Cu2O(100) with 5.6 bridging OH/nm² (model of native copper oxide), reaction C6H11O* + H2 → C6H12O + H* at a full inhibitor layer of 3-hexyne (bound by hexyne + H* → C6H11*; 2.8 per nm²), surface cell area 1.43 nm², p = 10 Pa
functional: transition-state theory on rev-vdW-DF2//r²SCAN+rVV10
remark: r2SCAN+rVV10 missed its lab check on layers' densities and losses; an unconfirmed saddle; with estimated vibrations
Arrhenius activation energy of the reaction from the adsorbed state (250 °C): 0.97 eV
log10 of the rate constant of the reaction from the adsorbed state in s⁻¹ (250 °C): 2.5
log10 of the reverse rate constant in s⁻¹ (250 °C): 13.0
log10 of the reaction probability per collision (250 °C): -10.9

amorphous Si3N4 with surface densities of 4.3 NH2 and 4.3 NH per nm², reaction N-H* + RuCpEt(CO)2 → N-RuEt(CO)2* + CpH (RuCpEt(CO)2 = dicarbonyl(cyclopentadienyl)(ethyl)ruthenium) at a full inhibitor layer of acetylacetone (enol) (bound by Hacac + NH2* → C5H7O2* + NH3; 3.4 per nm²), less one molecule per cell,, surface cell area 1.16 nm², p = 10 Pa
functional: transition-state theory on rev-vdW-DF2//r²SCAN+rVV10
remark: not checked against measurements; an unconfirmed saddle; its edge-sharing tetrahedra may be unusually reactive; one patch of a glass that a learned potential made; the slab has a lower form; with estimated vibrations
Arrhenius activation energy of the reaction from the adsorbed state (250 °C): 2.54 eV
log10 of the rate constant of the reaction from the adsorbed state in s⁻¹ (250 °C): -12.1
log10 of the reverse rate constant in s⁻¹ (250 °C): 9.9
log10 of the reaction probability per collision (250 °C): -23.6

(110) face of silicon in which every outermost atom carries one hydrogen atom, reaction Si-H* + PH2(tBu) → Si-PH(tBu)* + H2 (PH2(tBu) = (tert-butyl)phosphine), surface cell area 1.25 nm², p = 10 Pa
functional: transition-state theory on ωB97M-V//r²SCAN+rVV10
remark: r2SCAN+rVV10 missed its lab check on sticking probabilities; with estimated vibrations
Arrhenius activation energy of the reaction from the adsorbed state (250 °C): 2.27 eV
log10 of the rate constant of the reaction from the adsorbed state in s⁻¹ (250 °C): -9.9
log10 of the reverse rate constant in s⁻¹ (250 °C): -8.0
log10 of the reaction probability per collision (250 °C): -23.2

amorphous SiO2 surface with an OH density of 4.1 nm⁻², reaction O-H* + Ru(EtCp)2 → O-Ru(EtCp)* + EtCpH (Ru(EtCp)2 = bis(ethylcyclopentadienyl)ruthenium) at a full inhibitor layer of tris(dimethylamino)(methyl)silane (bound by SiMe(NMe2)3 + H* → SiC5H15N2* + C2H7N; 1.4 per nm²), surface cell area 1.45 nm², p = 10 Pa
functional: transition-state theory on HSE06-D3(BJ)//r²SCAN+rVV10
remark: not checked against measurements; one patch of a glass that a learned potential made; the slab has a lower form; with estimated vibrations
Arrhenius activation energy of the reaction from the adsorbed state (250 °C): 2.75 eV
log10 of the rate constant of the reaction from the adsorbed state in s⁻¹ (250 °C): -15.4
log10 of the reverse rate constant in s⁻¹ (250 °C): 4.5
Arrhenius activation energy of desorption of the gaseous product (250 °C): 1.25 eV
log10 of the rate constant of desorption of the gaseous product in s⁻¹ (250 °C): 5.7
log10 of the forward rate per site in s⁻¹, ignoring the reverse reaction (250 °C): -21.4

W(110) (clean surface), reaction Ru(EtCp)2 → C14H17Ru* + H* (by C-H scission; Ru(EtCp)2 = bis(ethylcyclopentadienyl)ruthenium) at a full inhibitor layer of bis(dimethylamino)dimethylsilane (bound by SiMe2(NMe2)2 → SiC4H12N* + C2H6N*; 1.3 per nm²), less one molecule per cell,, surface cell area 1.48 nm², p = 10 Pa
functional: transition-state theory on r²SCAN+rVV10
remark: not checked against measurements; with estimated vibrations
Arrhenius activation energy of the reaction from the adsorbed state (250 °C): 0.55 eV
log10 of the prefactor of the reaction from the adsorbed state in s⁻¹ (250 °C): 13.1
log10 of the rate constant of the reaction from the adsorbed state in s⁻¹ (250 °C): 7.8
log10 of the reverse rate constant in s⁻¹ (250 °C): 3.7
log10 of the reaction probability per collision (250 °C): 0.0

pristine (100) surface of TiN, reaction [C4H7O]* + MoCl5 → Cl* + [C4H7O]MoCl4* at a full inhibitor layer of butanal (bound by butanal → C4H7O* + ½ H2; 5.6 per nm²), surface cell area 1.78 nm², p = 10 Pa
functional: transition-state theory on rev-vdW-DF2//r²SCAN+rVV10
remark: not checked against measurements; each molecule is taken to wait as the bound ion; from a constrained structure, not a true saddle; the adsorbed precursor is ionized, so this holds only at about one per cell; the top may be a constrained point on the way into the layer; with estimated vibrations
Arrhenius activation energy of the reaction from the adsorbed state (400 °C): 1.68 eV
log10 of the rate constant of the reaction from the adsorbed state in s⁻¹ (400 °C): -0.4

Cu(111) (clean surface), reaction CoCp2 → C10H9Co* + H* (by C-H scission; CoCp2 = bis(cyclopentadienyl)cobalt), surface cell area 0.88 nm², p = 10 Pa
functional: transition-state theory on rev-vdW-DF2//r²SCAN+rVV10
remark: this method missed its lab check on sticking probabilities
Arrhenius activation energy of the reaction from the adsorbed state (250 °C): 0.92 eV
log10 of the rate constant of the reaction from the adsorbed state in s⁻¹ (250 °C): 2.9
log10 of the reverse rate constant in s⁻¹ (250 °C): 5.6
log10 of the reaction probability per collision (250 °C): -4.9

amorphous HfO2 with 6.7 OH per nm², reaction [C6H5S]* + Hf(NMe2)4 → NMe2* + [C6H5S]Hf(NMe2)3 (Hf(NMe2)4 = tetrakis(dimethylamido)hafnium) at a full inhibitor layer of benzenethiol (bound by PhSH + OH* → C6H5S* + H2O; 4.2 per nm²), less one molecule per cell,, 1.19 nm² cell, gas at 10 Pa
functional: transition-state theory on HSE06-D3(BJ)//r²SCAN+rVV10
remark: not checked against measurements; from a constrained structure, not a true saddle; one patch of a glass that a learned potential made; the true top may be higher; with estimated vibrations
Arrhenius activation energy of the reaction from the adsorbed state (250 °C): 0.29 eV
log10 of the rate constant of the reaction from the adsorbed state in s⁻¹ (250 °C): 6.4
log10 of the reverse rate constant in s⁻¹ (250 °C): 12.1
log10 of the reaction probability per collision (250 °C): -4.5

hydroxylated m-ZrO2(-111) slab carrying 4.5 bridging OH per nm², reaction O-H* + Ru(EtCp)2 → O-Ru(EtCp)* + EtCpH (Ru(EtCp)2 = bis(ethylcyclopentadienyl)ruthenium) at a full inhibitor layer of trimethoxy(propyl)silane (bound by Si(nPr)(OMe)3 + H* → SiC5H13O2* + CH4O; 2.3 per nm²), less one molecule per cell,, surface cell area 1.33 nm², p = 10 Pa
functional: transition-state theory on ωB97M-V//r²SCAN+rVV10
remark: not checked against measurements; with estimated vibrations
Arrhenius activation energy of the reaction from the adsorbed state (250 °C): 3.29 eV
log10 of the rate constant of the reaction from the adsorbed state in s⁻¹ (250 °C): -19.2
log10 of the reverse rate constant in s⁻¹ (250 °C): 8.2
log10 of the reaction probability per collision (250 °C): -25.1

bare Mo(110), reaction Si(OH)(OtBu)3 → C12H27O4Si* + H* (by O-H scission; Si(OH)(OtBu)3 = tris(tert-butoxy)(hydroxy)silane), 1.12 nm² cell, gas at 10 Pa
functional: transition-state theory on optB88-vdW//r²SCAN+rVV10
remark: r2SCAN+rVV10 missed its lab check on sticking probabilities; crowded by its periodic images; the adsorbed molecule has a nearly broken bond; with estimated vibrations
Arrhenius activation energy of the reaction from the adsorbed state (250 °C): 0.13 eV
log10 of the rate constant of the reaction from the adsorbed state in s⁻¹ (250 °C): 11.7

Ru(0001) (clean surface), reaction [C6H17NSi2]H* + Hf(NMe2)4 → [C6H17NSi2]Hf(NMe2)3* + HNMe2 (Hf(NMe2)4 = tetrakis(dimethylamido)hafnium) at a full inhibitor layer of hexamethyldisilazane (bound by SiMe3(NHSiMe3) → Si2C6H18N* + ½ H2; 1.9 per nm²), surface cell area 1.57 nm², p = 10 Pa
functional: transition-state theory on rev-vdW-DF2//r²SCAN+rVV10
remark: not checked against measurements; other bonds change too; with estimated vibrations
Arrhenius activation energy of the reaction from the adsorbed state (250 °C): 0.32 eV
log10 of the rate constant of the reaction from the adsorbed state in s⁻¹ (250 °C): 5.5
log10 of the reverse rate constant in s⁻¹ (250 °C): 4.9
Arrhenius activation energy of desorption of the gaseous product (250 °C): 0.74 eV
log10 of the rate constant of desorption of the gaseous product in s⁻¹ (250 °C): 11.0
log10 of the reaction probability per collision (250 °C): -9.6

amorphous Al2O3 surface with an OH density of 7.2 nm⁻², reaction [C4H9O3P]H* + Hf(NMe2)4 → [C4H9O3P]Hf(NMe2)3* + HNMe2 (Hf(NMe2)4 = tetrakis(dimethylamido)hafnium) at a full inhibitor layer of butylphosphonic acid (bound by BuPO3H2 + OH* → PC4H10O3* + H2O; 5.4 per nm²), surface cell area 1.11 nm², p = 10 Pa
functional: transition-state theory on optB88-vdW//r²SCAN+rVV10
remark: not checked against measurements; from a constrained structure, not a true saddle; one patch of a glass that a learned potential made; the reference layer relaxed to a lower form; the slab has a lower form; the top may be a constrained point on the way into the layer; with estimated vibrations
Arrhenius activation energy of the reaction from the adsorbed state (250 °C): 1.01 eV
log10 of the rate constant of the reaction from the adsorbed state in s⁻¹ (250 °C): 0.2
log10 of the reaction probability per collision (250 °C): -11.0

amorphous TiO2 surface with an OH density of 4.1 nm⁻², reaction O-H* + Ti(NMe2)4 → O-Ti(NMe2)3* + HNMe2 (Ti(NMe2)4 = tetrakis(dimethylamido)titanium) at a full inhibitor layer of butanethiol (bound by BuSH + OH* → C4H9S* + H2O; 2.7 per nm²), less one molecule per cell,, surface cell area 1.46 nm², p = 10 Pa
functional: transition-state theory on r²SCAN+rVV10
remark: not checked against measurements; one patch of a glass that a learned potential made; with estimated vibrations
Arrhenius activation energy of the reaction from the adsorbed state (250 °C): 0.50 eV
log10 of the prefactor of the reaction from the adsorbed state in s⁻¹ (250 °C): 13.1
log10 of the rate constant of the reaction from the adsorbed state in s⁻¹ (250 °C): 8.2
log10 of the reverse rate constant in s⁻¹ (250 °C): 6.7
log10 of the reaction probability per collision (250 °C): 0.0

AlN(0001), with NH2 on three in four of the top Al atoms and NH3 on the rest, reaction N-H* + MoCl5 → N-MoCl4* + HCl, 1.00 nm² cell, gas at 10 Pa
functional: transition-state theory on r²SCAN+rVV10
remark: this method missed its lab check on sticking probabilities; a lower path may exist; a proton moves first, over the path's highest saddle; includes a surface proton's move; other bonds change too; the polar slab has an unscreened field
Arrhenius activation energy of the reaction from the adsorbed state (250 °C): 0.56 eV
log10 of the prefactor of the reaction from the adsorbed state in s⁻¹ (250 °C): 13.6
log10 of the rate constant of the reaction from the adsorbed state in s⁻¹ (250 °C): 8.2